Relaxed structures from a DFT study of an As vacancy near the interface of HfO2 on Ga-terminated GaAs(001)

They can include metastable forms and reference structures, such as a clean host or a free molecule. Learned potentials proposed many of the starting structures, and made any amorphous part.

A periodic cell (As39Ga48H2Hf38O87, charge +2, net moment 1 μB), relaxed in r2SCAN:
214
Lattice="11.3358 0 0 0 11.3358 0 0.2078 -0.655 27.7449" pbc="T T T"
Ga 8.309 0.326 0.233
Ga 5.519 8.283 0.242
Ga 3.364 10.805 0.219
Ga 5.91 2.643 0.426
Ga 11.072 3.035 0.361
Ga 2.527 5.513 0.45
Ga 0.406 8.126 0.584
Ga 8.691 5.548 0.794
As 7.205 9.734 1.537
As 4.342 1.245 1.661
As 9.961 1.34 1.737
As 4.216 6.84 1.768
As 1.697 9.731 1.829
As 1.354 4.041 1.898
As 7.144 4.114 1.954
As 10.152 6.993 2.039
Ga 2.946 2.659 3.138
Ga 5.8 11.124 3.053
Ga 0.123 11.188 3.056
Ga 8.6 8.485 3.164
Ga 8.591 2.668 3.259
Ga 5.678 5.562 3.254
Ga 2.913 8.209 3.343
Ga 0.171 5.541 3.414
As 1.539 1.234 4.56
As 7.179 1.203 4.573
As 4.292 4.084 4.647
As 7.166 7.007 4.574
As 4.359 9.767 4.572
As 10.072 9.823 4.585
As 9.968 4.152 4.695
As 1.61 6.769 4.923
Ga 11.187 2.424 5.796
Ga 5.781 2.653 5.957
Ga 0.139 8.386 6.028
Ga 5.733 8.365 6.015
Ga 2.959 11.176 6.022
Ga 8.595 11.172 6.008
Ga 8.496 5.563 6.06
Ga 2.909 5.158 6.449
As 4.319 1.351 7.39
As 9.933 7.049 7.392
As 7.124 9.825 7.416
As 9.971 1.266 7.499
As 7.106 4.141 7.46
As 4.346 6.933 7.471
As 1.506 9.821 7.471
Ga 2.915 3.125 8.444
Ga 5.735 -0.043 8.832
Ga 0.139 -0.059 8.932
Ga 8.558 2.758 8.871
Ga 2.963 8.412 8.864
Ga 8.541 8.474 8.86
Ga 5.779 5.63 8.954
Ga 11.173 5.824 9.034
As 1.635 1.55 10.044
As 4.311 4.166 10.231
As 7.165 1.317 10.28
As 9.992 4.167 10.299
As 1.543 6.951 10.257
As 7.193 7.076 10.323
As 4.368 9.871 10.259
As 9.945 9.868 10.266
Ga 2.957 0.059 11.583
Ga 0.251 2.804 11.611
Ga 11.346 8.369 11.597
Ga 5.745 2.762 11.672
Ga 2.921 5.513 11.749
Ga 8.589 5.651 11.737
Ga 8.488 -0.134 11.797
Ga 5.761 8.5 11.758
As 1.526 9.793 12.793
As 10.111 1.382 12.875
As 4.329 7.031 13.036
As 4.364 1.407 13.138
As 7.151 4.241 13.101
As 1.515 4.147 13.24
As 9.967 7.05 13.164
As 7.061 9.831 13.339
Ga 11.172 10.908 14.065
Ga 8.606 2.662 14.243
Ga 2.788 8.354 14.38
Ga 5.574 5.537 14.495
Ga 0.278 5.882 14.519
Ga 5.999 0.362 14.691
Ga 3.259 3.028 14.652
Ga 8.697 8.525 14.737
O 7.596 1.285 14.877
O 9.819 9.977 14.927
O 1.639 7.044 15.053
O 4.284 4.432 15.292
H 3.363 9.352 15.4
O 0.58 -0.13 15.721
O 9.043 2.997 16.027
O 3.125 2.03 16.135
O 5.938 6.128 16.196
O 11.108 5.453 16.252
O 8.206 7.835 16.389
O 5.826 0.87 16.472
O 10.888 8.131 16.487
O 5.479 9.154 16.86
Hf 1.663 0.934 17.019
Hf 7.841 1.476 17.015
Hf 10.487 10.198 16.96
O 0.781 2.787 17.109
Hf 1.419 7.04 17.144
O 3.334 -0.201 17.178
O 8.759 -0.184 17.177
O 3.48 7.299 17.172
Hf 10.414 3.833 17.282
Hf 4.231 5.274 17.271
Hf 6.375 7.61 17.537
O 2.204 5.162 17.625
O 1.68 9.012 17.782
Hf 9.72 7.347 17.906
Hf 3.777 9.35 17.927
Hf 4.56 1.392 17.975
O 11.373 0.304 18.176
O 4.079 3.482 18.252
O 9.272 5.325 18.301
O 9.176 2.34 18.545
O 6.559 1.972 18.632
O 5.34 6.065 18.727
O 10.3 9.176 18.747
O 2.487 1.54 18.946
Hf 1.989 3.562 18.85
O 0.209 6.951 18.854
O 7.91 7.823 18.922
O 4.919 -0.146 19.213
O 11.269 3.855 19.186
O 5.045 8.451 19.374
Hf 0.881 8.961 19.677
Hf 10.596 1.137 19.852
O 2.726 10.061 20.031
O 2.539 7.327 20.061
Hf 9.626 4.707 20.191
Hf 7.658 2.122 20.307
O 8.831 0.451 20.428
O 2.289 4.59 20.575
Hf 4.516 6.746 20.557
O 0.228 10.741 20.668
O 7.718 4.119 20.836
Hf 4.889 9.983 20.823
Hf 7.925 8.047 20.871
O 0.805 1.873 21.054
O 9.732 2.747 21.078
O 9.272 6.538 21.101
Hf 2.296 0.414 21.154
O 5.038 4.743 21.308
O 6.777 9.689 21.333
O 6.443 6.8 21.366
O 11.156 5.081 21.543
Hf 1.455 6.384 21.503
O 0.451 8.169 21.528
O 9.256 9.397 21.636
O 3.488 2.161 21.711
O 6.736 1.162 21.812
O 4.377 8.343 21.975
O 4.142 -0.092 22.166
Hf 3.4 4.047 22.23
Hf 8.084 -0.374 22.284
Hf 6.685 4.955 22.431
O 3.233 6.207 22.442
Hf 11.265 3.119 22.454
Hf 11.073 9.846 22.638
O 1.623 10.736 22.768
Hf 10.041 6.308 23.09
O 9.913 0.189 23.162
O 1.64 3.884 23.229
O 7.985 6.26 23.342
Hf 4.713 1.448 23.4
O 0.688 6.417 23.54
O 6.375 3.058 23.579
O 9.912 4.24 23.557
O 10.106 8.311 23.741
Hf 4.16 7.635 23.865
O 0.345 1.963 24.029
O 5.575 5.639 24.06
O 7.673 10.274 24.103
O 3.917 3.395 24.197
O 2.991 1.091 24.529
O 2.302 8.286 24.549
O 4.355 9.77 24.461
O 6.047 8.002 24.574
Hf 2.417 10.371 24.724
O 5.905 0.712 24.849
O 11.501 10.21 24.788
Hf 10.557 0.697 25.143
Hf 1.927 2.907 25.082
O 3.351 6.111 25.246
O 9.145 2.152 25.323
Hf 7.138 2.356 25.323
O 9.624 6.287 25.31
Hf 7.397 6.532 25.289
Hf 6.184 9.858 25.307
Hf 1.406 6.557 25.423
O 7.762 4.399 25.537
Hf 9.858 4.251 25.579
O 0.615 4.559 25.598
Hf 9.903 8.771 25.643
Hf 4.761 4.682 25.686
O 7.985 8.349 26.144
O 0.529 1.775 26.461
O 9.585 10.656 26.483
O 11.431 7.9 26.578
O 5.744 3.048 26.659
O 3.107 3.85 26.663
O 5.86 6.22 26.711
O 2.447 10.568 26.658
O 7.3 0.874 27.224
O 5.084 9.232 27.2
O 1.786 6.28 27.536
O 10.029 3.707 27.595
H 8.233 5.907 27.555

A periodic cell (As39Ga48H2Hf38O87, charge +2, net moment 1 μB), relaxed in r2SCAN:
214
Lattice="11.3358 0 0 0 11.3358 0 0.2078 -0.655 27.7449" pbc="T T T"
Ga 8.311 0.386 0.248
Ga 5.528 8.334 0.224
Ga 3.375 10.887 0.206
Ga 11.056 3.076 0.367
Ga 2.509 5.567 0.444
Ga 5.919 2.716 0.451
Ga 0.407 8.214 0.586
Ga 8.688 5.614 0.772
As 7.195 9.803 1.54
As 4.337 1.316 1.675
As 4.208 6.905 1.741
As 9.95 1.404 1.77
As 1.66 9.904 1.799
As 1.348 4.086 1.891
As 7.181 4.172 1.967
As 10.138 7.067 2.017
Ga 5.8 11.201 3.063
Ga 0.141 0.029 3.184
Ga 2.872 2.656 3.17
Ga 5.713 5.645 3.199
Ga 2.92 8.382 3.218
Ga 8.605 8.567 3.158
Ga 8.62 2.734 3.319
Ga 0.085 5.54 3.378
As 7.163 1.274 4.604
As 4.337 4.103 4.583
As 7.154 7.089 4.553
As 4.341 9.854 4.567
As 10.059 9.91 4.596
As 1.502 7.005 4.704
As 1.442 1.484 4.771
As 9.991 4.162 4.764
Ga 3.216 5.808 5.839
Ga 2.869 -0.101 5.987
Ga 8.649 -0.04 6.03
Ga 5.809 2.741 6.023
Ga 8.523 5.652 6
Ga 5.785 8.495 5.997
Ga 0.052 8.446 6.067
Ga 0.14 3.095 6.435
As 4.385 1.262 7.366
As 10.011 6.949 7.418
As 7.237 9.835 7.421
As 10.044 1.362 7.494
As 7.203 4.148 7.462
As 4.428 7.04 7.497
As 1.507 9.817 7.475
Ga 0.138 5.174 8.439
Ga 8.591 8.36 8.838
Ga 5.783 -0.149 8.858
Ga 11.388 -0.13 8.898
Ga 8.588 2.689 8.947
Ga 5.809 5.556 8.894
Ga 2.878 8.348 8.914
Ga 3.2 2.468 9.049
As 1.434 6.709 10.052
As 10.054 4.163 10.229
As 1.528 1.291 10.276
As 7.154 1.254 10.314
As 4.36 4.154 10.299
As 7.187 7.006 10.302
As 4.355 9.79 10.269
As 9.93 9.78 10.27
Ga 11.347 8.188 11.481
Ga 2.963 -0.129 11.724
Ga 5.775 2.698 11.741
Ga 0.18 2.794 11.65
Ga 2.84 5.505 11.709
Ga 8.629 5.582 11.683
Ga 8.487 -0.211 11.808
Ga 5.765 8.425 11.753
As 1.486 9.587 12.792
As 10.11 1.297 12.894
As 4.318 6.951 13.011
As 7.194 4.198 13.108
As 9.97 6.98 13.146
As 4.357 1.333 13.177
As 1.511 4.101 13.245
As 7.053 9.761 13.345
Ga 11.185 10.804 14.057
Ga 8.615 2.591 14.252
Ga 2.798 8.26 14.393
Ga 5.578 5.481 14.488
Ga 0.272 5.828 14.533
Ga 5.998 0.295 14.715
Ga 3.256 2.987 14.662
Ga 8.701 8.465 14.727
O 7.587 1.23 14.89
O 9.807 9.926 14.932
O 1.651 6.96 15.081
O 4.294 4.382 15.297
H 3.388 9.29 15.371
O 0.589 -0.178 15.708
O 9.039 2.948 16.033
O 3.119 2.008 16.156
O 5.923 6.106 16.182
O 11.084 5.419 16.263
O 8.207 7.785 16.383
O 5.821 0.828 16.488
O 10.894 8.097 16.492
O 5.475 9.13 16.858
Hf 1.651 0.901 17.018
Hf 7.832 1.438 17.025
Hf 10.48 10.167 16.96
O 0.772 2.757 17.114
O 3.325 -0.228 17.177
O 8.751 -0.222 17.184
Hf 1.415 7.013 17.164
O 3.477 7.275 17.182
Hf 10.4 3.798 17.289
Hf 4.226 5.25 17.272
Hf 6.374 7.583 17.528
O 2.199 5.134 17.628
O 1.677 8.991 17.786
Hf 9.716 7.317 17.908
Hf 3.776 9.327 17.932
Hf 4.55 1.373 17.976
O 11.358 0.283 18.169
O 4.072 3.462 18.262
O 9.258 5.299 18.305
O 9.168 2.314 18.547
O 6.551 1.957 18.637
O 5.338 6.048 18.723
O 10.296 9.152 18.746
Hf 1.981 3.539 18.858
O 0.2 6.925 18.869
O 7.906 7.811 18.914
O 2.477 1.513 18.952
O 4.913 -0.163 19.21
O 11.26 3.832 19.191
O 5.048 8.441 19.378
Hf 0.877 8.958 19.679
Hf 10.59 1.133 19.85
O 2.721 10.054 20.034
O 2.536 7.324 20.053
Hf 9.621 4.705 20.197
Hf 7.652 2.119 20.31
O 8.826 0.449 20.434
O 2.286 4.587 20.571
Hf 4.514 6.74 20.554
O 0.221 10.74 20.661
O 7.713 4.118 20.84
Hf 4.884 9.978 20.827
Hf 7.921 8.051 20.863
Hf 2.3 0.421 21.142
O 0.802 1.875 21.051
O 9.726 2.744 21.08
O 9.267 6.542 21.097
O 5.037 4.745 21.311
O 6.772 9.689 21.344
O 6.441 6.801 21.359
O 11.155 5.083 21.539
Hf 1.45 6.384 21.497
O 0.447 8.171 21.529
O 9.251 9.398 21.639
O 3.49 2.169 21.707
O 6.731 1.163 21.819
O 4.369 8.34 21.971
O 4.143 -0.084 22.16
Hf 3.396 4.054 22.231
Hf 8.083 -0.371 22.29
Hf 6.683 4.96 22.435
O 3.227 6.21 22.437
Hf 11.261 3.123 22.451
Hf 11.07 9.858 22.637
O 1.618 10.75 22.758
Hf 10.039 6.324 23.087
O 9.914 0.204 23.155
O 1.634 3.894 23.226
O 7.982 6.273 23.339
Hf 4.716 1.459 23.397
O 9.909 4.253 23.548
O 0.685 6.428 23.536
O 6.368 3.066 23.582
O 10.109 8.326 23.746
Hf 4.152 7.645 23.863
O 0.343 1.98 24.034
O 5.567 5.654 24.058
O 7.692 10.288 24.12
O 3.911 3.415 24.202
O 4.35 9.782 24.447
O 2.988 1.114 24.514
O 2.292 8.307 24.543
O 6.043 8.017 24.561
Hf 2.415 10.394 24.708
O 11.495 10.236 24.787
O 5.903 0.724 24.855
Hf 10.553 0.72 25.146
Hf 1.923 2.93 25.083
O 3.336 6.135 25.245
O 9.137 2.172 25.316
Hf 7.131 2.375 25.337
O 9.622 6.299 25.304
Hf 7.395 6.546 25.287
Hf 6.176 9.871 25.299
Hf 1.39 6.589 25.422
O 7.759 4.416 25.534
Hf 9.857 4.267 25.57
O 0.615 4.586 25.599
Hf 9.885 8.809 25.642
Hf 4.749 4.71 25.687
O 7.973 8.365 26.149
O 0.511 1.808 26.467
O 9.578 10.691 26.496
O 11.414 7.941 26.573
O 2.462 10.627 26.635
O 5.735 3.087 26.666
O 3.094 3.887 26.669
O 5.849 6.256 26.702
O 7.312 0.952 27.247
O 5.091 9.289 27.19
H 8.202 5.95 27.532
O 1.779 6.35 27.545
O 10.024 3.756 27.592

A periodic cell (As39Ga48H2Hf38O87, charge -3), relaxed in r2SCAN:
214
Lattice="11.3358 0 0 0 11.3358 0 0.2078 -0.655 27.7449" pbc="T T T"
Ga 3.342 10.904 0.222
Ga 8.277 0.408 0.253
Ga 5.492 8.354 0.272
Ga 11.044 3.088 0.404
Ga 5.886 2.727 0.457
Ga 2.489 5.581 0.484
Ga 0.379 8.196 0.592
Ga 8.668 5.628 0.778
As 7.171 9.822 1.549
As 4.317 1.328 1.674
As 1.64 9.885 1.75
As 9.905 1.419 1.761
As 4.177 6.926 1.762
As 1.329 4.1 1.922
As 7.117 4.209 1.93
As 10.106 7.075 2.021
Ga 0.11 -0.025 3.14
Ga 5.774 11.222 3.113
Ga 2.899 2.7 3.237
Ga 8.569 8.564 3.205
Ga 8.546 2.779 3.306
Ga 5.659 5.634 3.266
Ga 2.872 8.41 3.258
Ga 0.082 5.587 3.448
As 7.123 1.312 4.627
As 7.134 7.08 4.58
As 4.33 9.86 4.595
As 10.021 9.928 4.6
As 1.441 1.357 4.663
As 4.266 4.196 4.662
As 9.913 4.174 4.725
As 1.515 7.063 4.727
Ga 2.886 -0.093 6.067
Ga 8.586 -0.052 6.069
Ga 5.727 2.767 6.068
Ga 8.562 5.701 6.102
Ga 11.319 8.418 6.106
Ga 5.75 8.465 6.051
Ga 11.372 2.833 6.18
Ga 2.871 5.651 6.186
As 7.189 9.835 7.446
As 4.311 1.344 7.478
As 9.991 1.311 7.506
Ga 1.594 4.116 7.489
As 7.19 4.16 7.49
As 10.131 6.861 7.53
As 4.398 7.041 7.49
As 1.508 9.786 7.502
Ga 8.643 8.333 8.764
Ga 0.104 -0.109 8.917
Ga 5.764 -0.094 8.864
Ga 5.772 5.573 8.919
Ga 2.922 2.791 8.967
Ga 8.679 2.788 8.987
Ga 2.883 8.301 8.99
As 1.41 6.625 10.035
As 10.239 4.305 10.115
As 1.594 1.283 10.331
As 7.205 1.277 10.305
As 7.236 7.001 10.302
As 9.979 9.744 10.265
As 4.386 9.803 10.298
As 4.404 4.125 10.382
Ga 0.114 8.154 11.44
Ga 0.159 2.81 11.58
Ga 8.715 5.512 11.599
Ga 8.537 -0.219 11.748
Ga 2.991 -0.127 11.732
Ga 5.835 2.704 11.737
Ga 2.881 5.561 11.691
Ga 5.814 8.415 11.738
As 1.515 9.6 12.83
As 10.138 1.294 12.897
As 7.254 4.205 13.116
As 4.376 6.965 13.082
As 10.004 6.959 13.123
As 4.408 1.332 13.207
As 1.544 4.067 13.246
As 7.099 9.768 13.347
Ga 11.218 10.823 14.048
Ga 8.65 2.596 14.222
Ga 2.788 8.246 14.373
Ga 5.615 5.421 14.47
Ga 0.292 5.775 14.462
Ga 3.267 2.95 14.645
Ga 8.751 8.446 14.643
Ga 6.03 0.277 14.709
O 7.577 1.288 14.934
O 9.858 9.911 14.963
O 1.64 6.938 15.082
O 4.32 4.339 15.343
H 3.268 9.223 15.515
O 0.633 -0.181 15.74
O 9.098 2.938 16.039
O 3.154 1.988 16.204
O 5.989 5.999 16.21
O 11.136 5.412 16.281
O 8.262 7.747 16.36
O 10.912 8.074 16.515
O 5.873 0.738 16.555
O 5.525 9.014 16.742
Hf 10.517 10.153 16.937
Hf 1.711 0.871 17.048
Hf 7.868 1.441 17.002
Hf 1.381 6.935 17.121
O 3.458 7.176 17.11
O 8.806 -0.212 17.211
O 0.78 2.714 17.174
O 3.391 -0.262 17.321
Hf 10.431 3.801 17.28
Hf 4.251 5.203 17.265
Hf 6.475 7.512 17.439
O 2.213 5.086 17.637
Hf 3.779 9.162 17.714
O 1.683 8.924 17.77
Hf 9.738 7.316 17.917
Hf 4.604 1.41 18.002
O 11.413 0.238 18.2
O 4.094 3.462 18.32
O 9.242 5.294 18.298
O 6.611 2.075 18.583
O 9.216 2.31 18.56
O 5.342 6.101 18.718
O 10.316 9.14 18.753
Hf 1.975 3.525 18.881
O 0.201 6.892 18.896
O 7.912 7.814 18.909
O 2.477 1.518 18.998
O 11.267 3.874 19.202
O 4.954 8.533 19.313
O 4.964 0.18 19.496
Hf 0.9 8.974 19.663
Hf 10.591 1.121 19.831
O 2.536 7.334 20.051
O 2.709 10.091 20.073
Hf 9.616 4.712 20.187
Hf 7.661 2.129 20.294
O 8.821 0.447 20.419
Hf 4.508 6.781 20.536
O 2.271 4.594 20.59
O 0.199 10.741 20.669
O 7.703 4.127 20.844
Hf 4.838 10.027 20.787
Hf 7.916 8.069 20.851
O 0.789 1.89 21.043
Hf 2.319 0.465 21.129
O 9.716 2.75 21.076
O 9.252 6.546 21.1
O 5.02 4.786 21.301
O 6.438 6.825 21.345
O 6.753 9.71 21.279
O 11.136 5.091 21.542
Hf 1.426 6.394 21.479
O 0.455 8.194 21.517
O 9.239 9.403 21.634
O 3.501 2.203 21.719
O 6.764 1.197 21.831
O 4.379 8.353 21.965
O 4.123 -0.083 22.211
Hf 8.058 -0.367 22.278
Hf 3.393 4.089 22.251
Hf 11.244 3.13 22.448
Hf 6.664 4.97 22.44
O 3.201 6.235 22.431
Hf 11.064 9.881 22.624
O 1.592 -0.536 22.753
Hf 10.02 6.322 23.093
O 9.884 0.202 23.161
O 1.619 3.899 23.218
O 7.956 6.279 23.343
Hf 4.692 1.479 23.404
O 9.888 4.252 23.54
O 0.668 6.436 23.519
O 6.336 3.079 23.574
O 10.105 8.337 23.735
Hf 4.133 7.66 23.855
O 0.324 1.988 24.024
O 5.532 5.654 24.047
O 7.636 10.277 24.086
O 3.885 3.44 24.21
O 4.333 9.775 24.446
O 2.97 1.14 24.514
O 2.263 8.325 24.52
O 6.021 8.012 24.569
Hf 2.402 10.412 24.692
O 5.88 0.725 24.847
O 11.488 10.255 24.782
Hf 1.9 2.951 25.094
Hf 10.542 0.736 25.162
O 3.313 6.164 25.233
O 9.117 2.178 25.298
Hf 7.103 2.374 25.347
O 9.616 6.295 25.28
Hf 7.379 6.548 25.309
Hf 6.145 9.867 25.31
Hf 1.365 6.602 25.422
O 7.74 4.413 25.512
Hf 9.834 4.265 25.579
O 0.591 4.594 25.567
Hf 9.88 8.83 25.63
Hf 4.72 4.734 25.71
O 7.975 8.37 26.117
O 0.489 1.831 26.462
O 11.398 7.951 26.549
O 9.542 10.708 26.464
O 5.695 3.097 26.637
O 2.473 10.661 26.602
O 3.059 3.912 26.659
O 5.831 6.264 26.696
O 7.29 0.984 27.203
O 5.064 9.293 27.165
H 8.236 5.939 27.451
O 1.727 6.322 27.509
O 10.012 3.766 27.572

A periodic cell (As39Ga48H2Hf38O87, charge +3), relaxed in HSE06:
214
Lattice="11.3358 0 0 0 11.3358 0 0.2078 -0.655 27.7449" pbc="T T T"
Ga 8.306 0.346 0.216
Ga 5.528 8.307 0.195
Ga 3.379 10.863 0.165
Ga 11.046 3.051 0.33
Ga 5.909 2.674 0.403
Ga 2.526 5.542 0.414
Ga 0.402 8.155 0.549
Ga 8.687 5.584 0.754
As 7.194 9.768 1.527
As 4.35 1.278 1.65
As 9.941 1.372 1.736
As 4.216 6.882 1.733
As 1.674 9.827 1.735
As 1.346 4.061 1.856
As 7.155 4.143 1.923
As 10.137 7.037 2.011
Ga 0.111 11.226 3.022
Ga 5.806 11.168 3.039
Ga 2.904 2.668 3.078
Ga 8.595 8.527 3.142
Ga 8.574 2.701 3.249
Ga 5.718 5.618 3.178
Ga 2.926 8.354 3.197
Ga 0.132 5.533 3.334
As 1.532 1.257 4.548
As 7.155 1.254 4.591
As 4.33 4.083 4.568
As 7.173 7.039 4.562
As 4.364 9.811 4.554
As 10.048 9.884 4.571
As 9.965 4.175 4.687
As 1.509 6.986 4.71
Ga 11.14 2.404 5.755
Ga 3.274 5.837 5.806
Ga 8.6 -0.102 6.009
Ga 5.802 2.726 5.996
Ga 8.498 5.59 6.039
Ga 0.087 8.472 6.035
Ga 5.79 8.451 5.988
Ga 2.915 11.163 5.994
As 4.368 1.279 7.356
As 9.938 7.052 7.383
As 7.178 9.842 7.425
As 9.994 1.289 7.528
As 7.153 4.147 7.473
As 4.424 7.042 7.52
As 1.506 9.824 7.481
Ga 0.088 -0.138 8.925
Ga 5.778 -0.101 8.863
Ga 8.565 2.741 8.904
Ga 5.809 5.585 8.925
Ga 2.931 8.437 8.901
Ga 8.537 8.441 8.87
Ga 3.284 2.441 9.13
Ga 11.098 5.867 9.104
As 1.53 1.33 10.285
As 7.17 1.298 10.306
As 9.991 4.148 10.334
As 4.366 4.192 10.335
As 1.552 6.91 10.256
As 7.184 7.036 10.332
As 4.37 9.85 10.297
As 9.928 9.821 10.295
Ga 11.339 8.328 11.605
Ga 5.8 2.73 11.747
Ga 0.224 2.821 11.707
Ga 8.474 -0.172 11.819
Ga 2.979 -0.075 11.756
Ga 2.877 5.499 11.818
Ga 8.584 5.631 11.769
Ga 5.77 8.466 11.774
As 10.094 1.342 12.897
As 1.509 9.685 12.878
As 4.343 6.994 13.054
As 4.38 1.383 13.185
As 7.179 4.216 13.153
As 9.964 7.032 13.183
As 1.504 4.129 13.309
As 7.054 9.798 13.363
Ga 11.163 10.874 14.087
Ga 8.612 2.619 14.279
Ga 2.812 8.286 14.434
Ga 5.582 5.503 14.515
Ga 0.257 5.877 14.556
Ga 6.008 0.326 14.713
Ga 3.271 3.001 14.677
Ga 8.692 8.51 14.745
O 7.605 1.241 14.899
O 9.802 9.963 14.944
O 1.655 6.987 15.088
O 4.285 4.413 15.3
H 3.414 9.33 15.395
O 0.561 -0.127 15.731
O 9.037 2.968 16.05
O 3.117 2.022 16.163
O 5.94 6.101 16.204
O 11.076 5.441 16.273
O 8.211 7.8 16.384
O 5.822 0.86 16.479
O 10.904 8.122 16.493
O 5.487 9.13 16.851
Hf 1.651 0.922 17.033
Hf 7.829 1.451 17.037
Hf 10.475 10.188 16.971
O 0.778 2.778 17.129
O 3.322 -0.208 17.162
O 8.752 -0.2 17.203
Hf 1.432 7.032 17.173
O 3.491 7.283 17.175
Hf 10.403 3.816 17.301
Hf 4.229 5.261 17.28
Hf 6.379 7.589 17.537
O 2.205 5.152 17.639
O 1.702 9.001 17.796
Hf 9.729 7.327 17.898
Hf 3.798 9.356 17.921
Hf 4.546 1.377 17.971
O 11.364 0.294 18.186
O 4.068 3.47 18.261
O 9.27 5.31 18.311
O 6.543 1.945 18.646
O 9.157 2.332 18.564
O 5.341 6.056 18.727
O 10.303 9.159 18.742
Hf 1.985 3.55 18.853
O 0.21 6.947 18.865
O 7.919 7.805 18.91
O 2.484 1.526 18.953
O 4.899 -0.197 19.174
O 11.259 3.84 19.196
O 5.048 8.441 19.372
Hf 0.882 8.963 19.677
Hf 10.586 1.136 19.859
O 2.538 7.322 20.06
O 2.719 10.06 20.05
Hf 9.618 4.702 20.198
Hf 7.647 2.119 20.313
O 8.822 0.456 20.442
Hf 4.515 6.745 20.549
O 2.277 4.585 20.58
O 0.223 10.742 20.67
O 7.712 4.111 20.837
Hf 4.877 9.972 20.817
Hf 7.923 8.05 20.856
O 0.797 1.871 21.054
O 9.729 2.746 21.086
O 9.258 6.532 21.104
Hf 2.29 0.416 21.154
O 5.031 4.751 21.307
O 6.773 9.688 21.32
O 6.446 6.798 21.354
O 11.149 5.087 21.541
Hf 1.45 6.386 21.492
O 0.449 8.172 21.523
O 9.247 9.394 21.632
O 3.492 2.167 21.716
O 6.727 1.157 21.82
O 4.383 8.334 21.967
O 4.137 -0.087 22.148
Hf 3.394 4.055 22.224
Hf 8.075 -0.38 22.275
Hf 11.269 3.131 22.442
Hf 6.683 4.971 22.414
O 3.226 6.209 22.435
Hf 11.064 9.844 22.627
O 1.613 10.734 22.765
Hf 10.034 6.316 23.084
O 9.902 0.182 23.163
O 1.641 3.883 23.231
O 7.981 6.261 23.34
Hf 4.718 1.453 23.379
O 9.909 4.247 23.541
O 0.683 6.427 23.529
O 6.368 3.067 23.577
O 10.099 8.313 23.735
Hf 4.16 7.633 23.857
O 0.333 1.978 24.027
O 5.578 5.645 24.052
O 7.676 10.266 24.099
O 3.913 3.399 24.192
O 4.354 9.772 24.44
O 2.989 1.1 24.503
O 6.036 8.001 24.584
O 2.31 8.289 24.551
Hf 2.419 10.378 24.693
O 5.91 0.72 24.839
O 11.491 10.212 24.78
Hf 10.55 0.699 25.12
Hf 1.927 2.903 25.067
O 3.35 6.112 25.235
O 9.142 2.158 25.315
Hf 7.138 2.366 25.304
O 9.619 6.284 25.298
Hf 7.398 6.531 25.279
Hf 6.178 9.865 25.281
Hf 1.404 6.561 25.4
O 7.768 4.402 25.541
Hf 9.863 4.249 25.551
O 0.617 4.565 25.595
Hf 9.891 8.781 25.628
Hf 4.758 4.684 25.659
O 7.983 8.346 26.148
O 0.517 1.782 26.454
O 9.583 10.664 26.483
O 5.742 3.058 26.642
O 11.418 7.901 26.556
O 2.456 10.624 26.623
O 3.112 3.859 26.659
O 5.857 6.227 26.704
O 7.302 0.9 27.235
O 5.095 9.271 27.194
O 1.788 6.312 27.528
O 10.026 3.739 27.586
H 8.203 5.96 27.552
